Q: What does DFT-PBE give for Ta2SiGe [Imm2]?
A: The density of states within about 0.4 eV of the Fermi level is 0.430 states/eV per atom.

Task: estimate the DFT-PBE result for Fe substituting for Ni in CoNiAl2 [P4/mmm] (1 in 8).
Answer: density of states within about 0.4 eV of the Fermi level 0.515 states/eV per atom, spin polarisation near the Fermi level 5.90 %, net spin moment of the cell 4.716 μB and largest spin moment on one atom 0.557 μB

Task: estimate the DFT-r2SCAN result for Co substituting for Pd in PdSe2 [Pa-3] (12.5% Co).
Answer: density of states within about 0.4 eV of the Fermi level 0.572 states/eV per atom

Task: estimate the DFT-PBEsol result for Pb substituting for Al in Mo3AlC2 [P63/mmc] (12.5% Pb) (remark: doubtful: the cells may differ in a second way, such as a distortion that only some of them made, so their differences needn't come from the stated change).
Answer: density of states within about 0.4 eV of the Fermi level 0.624 states/eV per atom

Task: estimate the DFT-PBEsol result for a N-for-C substitution (next to 2 Si and 2 Sn) in Sn4Si4C5Ge3 [Pm, monoclinic] (1 out of 10).
Answer: density of states within about 0.4 eV of the Fermi level 0.167 states/eV per atom

Task: estimate the DFT-r2SCAN result for Sc3S2N [Immm, orthorhombic].
Answer: density of states within about 0.4 eV of the Fermi level 0.410 states/eV per atom

Task: estimate the RPBE result for Al2Ni [P-3m1, trigonal].
Answer: density of states within about 0.4 eV of the Fermi level 0.433 states/eV per atom

Q: What does PBE+D3 give for Si3C2Ge [I-4m2]?
A: The density of states within about 0.4 eV of the Fermi level is 0.192 states/eV per atom.

Q: What does DFT-r2SCAN give for WGeSi [I4mm, tetragonal]?
A: The density of states within about 0.4 eV of the Fermi level is 0.152 states/eV per atom.

Q: What does optB86b-vdW give for B2 RuAl [Pm-3m, cubic]?
A: The density of states within about 0.4 eV of the Fermi level is 0.765 states/eV per atom.

Q: What does AM05 give for CrMoN2 [P-3m1, trigonal] (remark: doubtful)?
A: The density of states within about 0.4 eV of the Fermi level is 0.687 states/eV per atom.

Q: What does DFT-PBEsol give for WMoC2 [Pmm2, orthorhombic]?
A: The density of states within about 0.4 eV of the Fermi level is 0.191 states/eV per atom.

Q: What does DFT-r2SCAN give for a Li-for-Mg substitution in η-MgZn2 [P63/mmc, hexagonal] (dopant: Li, 25%)?
A: The density of states within about 0.4 eV of the Fermi level is 0.257 states/eV per atom.

Q: What does DFT-PBEsol give for NbW2 [P-3m1, trigonal]?
A: The density of states within about 0.4 eV of the Fermi level is 0.497 states/eV per atom.

Q: What does DFT-PBEsol give for theta-CuGa2 [P4/mmm]?
A: The density of states within about 0.4 eV of the Fermi level is 0.260 states/eV per atom.

Task: estimate the DFT-r2SCAN result for CuAl3 [P4/mmm, tetragonal].
Answer: density of states within about 0.4 eV of the Fermi level 0.320 states/eV per atom